{"compound": "orthorhombic Mn2ScC2", "space_group": "Fddd", "system": "Mn 2p XPS peak, reference: ferromagnetic MnP, in space group 62", "method": "r2SCAN", "Fermi-level-referenced binding energy (BE) [eV]": 638.87, "binding energy shift ΔEB [eV]": 0.17, "initial-state BE shift [eV]": 0.10, "final-state screening contribution to the chemical shift [eV]": 0.08}